TlCr3F10 (Fm-3m); PBE+U; E$_f$: -2.49 eV per atom
Ga$_3$PSb$_2$ (C222$_1$, orthorhombic); DFT (PBEsol) (remark: doubtful: it includes the strain energy of another functional's geometry); E$_f$: -0.18 eV per atom
DyFePd$_4$ (P$\bar{6}$m2, hexagonal); DFT (PBEsol); E$_f$: -0.34 eV per atom
La$_2$Y$_2$Si$_3$ (P$\bar{6}$m2, hexagonal); DFT (PBE); E$_f$: -0.38 eV per atom
LiBiSn$_2$O$_6$ (P4/mmm, tetragonal); DFT (PBE); E$_f$: -1.34 eV per atom
AlGaPAs (Pm); DFT (PBEsol); E$_f$: -0.43 eV per atom
Cu$_3$In$_3$Sn$_2$ (P4mm, tetragonal); RPBE (remark: doubtful: it includes the strain energy of another functional's geometry); E$_f$: 0.18 eV per atom
GeZrO3 (Amm2); DFT (PBE); E$_f$: -2.35 eV per atom
GeSi$_7$C$_8$ (P3m1, trigonal); DFT (PBE); E$_f$: -0.18 eV per atom
PdNi$_3$Ge$_4$ (Pm, monoclinic); DFT (PBE); E$_f$: -0.33 eV per atom
MgVGa$_2$ (P$\bar{4}$3m, cubic); DFT (PBE); E$_f$: 0.21 eV per atom
Sc$_4$In$_3$N$_7$ (C2/m, monoclinic); r2SCAN meta-GGA; E$_f$: -1.20 eV per atom